Calculated properties

Al(CH3) adlayer on the Al/Co-terminated CoAl(110) surface, 0.91 nm² of surface per periodic cell by rev-vdW-DF2 => mean Bader partial charge summed over each adsorbate, at 8.8 adsorbates per square nanometer 0.98 e
atomic aluminum adsorbed as a layer on Co(0001), 0.85 nm² of surface per periodic cell by rev-vdW-DF2 => mean Bader partial charge summed over each adsorbate, at 15.3 adsorbates per square nanometer 0.49 e, work function of the adsorbate-covered surface at 18.8 per nm² 4.17 eV
adlayer of ScCp on Sc/Si-terminated ScSi(010) (axes c < a < b), 1.6 nm² of surface per periodic cell by rev-vdW-DF2 => mean Bader partial charge summed over each adsorbate, at 4.4 adsorbates per square nanometer 0.09 e
AlCl overlayer on θ-CuAl2(001) with Al termination, 1.46 nm² of surface per periodic cell by rev-vdW-DF2 => mean Bader partial charge summed over each adsorbate, at 8.2 adsorbates per square nanometer 0.02 e, work function of the adsorbate-covered surface at 8.9 per nm² 5.41 eV, work function of the adsorbate-covered surface at 9.6 per nm² 5.13 eV